Task: estimate the CAM-B3LYP result for AcAgOSe (#129) (remark: without LO-TO splitting).
Answer: highest-frequency Γ mode without LO–TO splitting 436 cm⁻¹

Q: What does DFT (PBEsol) give for Cs3OI (#221) (keeping the Rb3OI lattice) (remark: without LO-TO splitting)?
A: The highest-frequency Γ mode without LO–TO splitting is 123 cm⁻¹.

Q: What does DFT (PBEsol) give for the zirconium nitride Zr3N (#182) (remark: without LO-TO splitting)?
A: The highest-frequency Γ mode without LO–TO splitting is 511 cm⁻¹.

Task: estimate the DFT (PBEsol) result for the rubidium lithium zinc sulfide RbLiZnS2 (#15) (+4.5% (100) biaxial strain) (remark: without LO-TO splitting).
Answer: highest-frequency Γ mode without LO–TO splitting 365 cm⁻¹

Task: estimate the PET-OMAD-S (machine-learned potential) result for L12 TaRh3 (Pm-3m) (+2.4% uniaxial strain along [001]) (remark: without LO-TO splitting).
Answer: highest-frequency Γ mode without LO–TO splitting 222 cm⁻¹

Q: What does DFT (PBEsol) give for brownmillerite Sr2In2O5 (+1.2% (100) biaxial strain) (remark: without LO-TO splitting)?
A: The highest-frequency Γ mode without LO–TO splitting is 637 cm⁻¹.

Task: estimate the r2SCAN meta-GGA result for W2CrSi2C5 (P3m1) (on the lattice of W2HfSi2C5) (remark: without LO-TO splitting).
Answer: highest-frequency Γ mode without LO–TO splitting 690 cm⁻¹

Task: estimate the HISS result for the Ti-Pd compound TiPd7 (#225) (remark: without LO-TO splitting).
Answer: highest-frequency Γ mode without LO–TO splitting 240 cm⁻¹

Q: What does vdW-DF-cx give for the Ir-Zn compound Ir3Zn (#65) (remark: without LO-TO splitting)?
A: The highest-frequency Γ mode without LO–TO splitting is 237 cm⁻¹.

Task: estimate the HSE06+D3(BJ) result for tantalum(IV) selenide (#166) (-2.25% [11-20] uniaxial strain, lateral dimensions fixed) (remark: without LO-TO splitting).
Answer: highest-frequency Γ mode without LO–TO splitting 295 cm⁻¹

Q: What does rev-vdW-DF2 give for δ-AuSn (#194) (remark: without LO-TO splitting)?
A: The highest-frequency Γ mode without LO–TO splitting is 153 cm⁻¹.

Task: estimate the DFT (PBEsol) result for PtCoO2 delafossite (+2.4% (0001) biaxial strain) (remark: without LO-TO splitting).
Answer: highest-frequency Γ mode without LO–TO splitting 708 cm⁻¹
In the lab, unstrained PtCoO2 (delafossite, R-3m) shows a highest zone-centre phonon of 728 cm⁻¹ (A1g, highest of Raman-active modes only, Raman scattering).

Task: estimate the DFT (PBEsol) result for matlockite-type BaFCl (P4/nmm) (+1.2% shear strain between [001] and [110]) (remark: without LO-TO splitting).
Answer: highest-frequency Γ mode without LO–TO splitting 283 cm⁻¹

Task: estimate the r2SCAN meta-GGA result for SrSnTeO6 (#149) (remark: without LO-TO splitting).
Answer: highest-frequency Γ mode without LO–TO splitting 686 cm⁻¹

Q: What does HSE06 hybrid DFT give for the nickel platinum bromide NiPtBr6 (#148) (remark: not the ground state; without LO-TO splitting)?
A: The highest-frequency Γ mode without LO–TO splitting is 224 cm⁻¹.

Task: estimate the r2SCAN meta-GGA result for InGa6P7 (R3m) (-2% biaxial strain in the (0001) plane) (remark: without LO-TO splitting).
Answer: highest-frequency Γ mode without LO–TO splitting 402 cm⁻¹